First-principles data

Pd4Ag3Au (I4/mmm) | r2SCAN | ε1 at 633 nm -6.3 | imaginary permittivity ε″ at 633 nm 14
Ti2CrCu (P4/mmm) | r2SCAN | ε1 at 633 nm 4.9 | imaginary permittivity ε″ at 633 nm 23
ZrPt (Pnma) | r2SCAN | ε1 at 633 nm 3.9 | imaginary permittivity ε″ at 633 nm 22
Pd4AgAu5 (P4/mmm) | r2SCAN | ε1 at 633 nm -9.6 | imaginary permittivity ε″ at 633 nm 16
Y3Zn2In4 (C2/m) | r2SCAN | ε1 at 633 nm 4.1 | imaginary permittivity ε″ at 633 nm 18
Ta2GaC (R-3m) | r2SCAN | ε1 at 633 nm 2.3 | imaginary permittivity ε″ at 633 nm 17
Cu5SnGe (P4/mmm) | r2SCAN | ε1 at 633 nm -4.0 | imaginary permittivity ε″ at 633 nm 8.2
Sc5Rh3 (Cmmm) | r2SCAN | ε1 at 633 nm -1.8 | imaginary permittivity ε″ at 633 nm 16
Y6IrSe3S2 (C2/m) | r2SCAN | ε1 at 633 nm -0.28 | imaginary permittivity ε″ at 633 nm 5.2
MgCu2Au2 (C2/m) | r2SCAN | ε1 at 633 nm -14 | imaginary permittivity ε″ at 633 nm 5.5
Mg8In2Ga3 (Cmmm) | r2SCAN | ε1 at 633 nm -11 | imaginary permittivity ε″ at 633 nm 29
Ta2V4Si3C3 (C2/c) | r2SCAN | ε1 at 633 nm 0.70 | imaginary permittivity ε″ at 633 nm 16
Mo5N6 (P63/mcm) | r2SCAN | ε1 at 633 nm 6.4 | imaginary permittivity ε″ at 633 nm 24
Sc4NCl5 (C2/m) | r2SCAN | ε1 at 633 nm 4.8 | imaginary permittivity ε″ at 633 nm 8.3
CePd3In2 (Pnma) | r2SCAN | ε1 at 633 nm -0.91 | imaginary permittivity ε″ at 633 nm 15
La2Mo2N5 (P4/mmm) | r2SCAN | ε1 at 633 nm 9.3 | imaginary permittivity ε″ at 633 nm 11
SrZnGe (P63/mmc) | r2SCAN | ε1 at 633 nm 9.1 | imaginary permittivity ε″ at 633 nm 27
CaCoRuAs2 (I-4m2) | r2SCAN | ε1 at 633 nm -0.49 | imaginary permittivity ε″ at 633 nm 20
LiRu2Ga3 (Cmmm) | r2SCAN | ε1 at 633 nm 4.3 | imaginary permittivity ε″ at 633 nm 18
Lu3Mn3Ga2Si (P-62m) | r2SCAN | ε1 at 633 nm -0.76 | imaginary permittivity ε″ at 633 nm 21
Sc2In (P63/mmc) | r2SCAN | ε1 at 633 nm -0.03 | imaginary permittivity ε″ at 633 nm 15
Co6AlGe (P4/mmm) | r2SCAN | ε1 at 633 nm -9.3 | imaginary permittivity ε″ at 633 nm 23
VMnNi2 (P4/mmm) | r2SCAN | ε1 at 633 nm 4.2 | imaginary permittivity ε″ at 633 nm 44
ordered LaSn0.5Ge0.5 (P21/m) | r2SCAN | ε1 at 633 nm 5.8 | imaginary permittivity ε″ at 633 nm 16